optB88-vdW run on orthorhombic B7InN8 (Imm2, #44) finished: computed energy band gap = 0.00 eV
EAM (force field) run on L12 Au3Ni, at 8 gigapascals (remark: without LO-TO splitting) finished: highest optical phonon frequency at Γ = 174 1/cm
DFT-PBEsol run on monoclinic NbO6Rb2Ta (Pm, #6), using the K2TaNbO6 cell parameters finished: average electron effective mass = 0.43 mₑ
DFT-PBE run on monoclinic Cd3O8Sc2Si (Cm, #8) finished: ΔHf = -2.06 eV/atom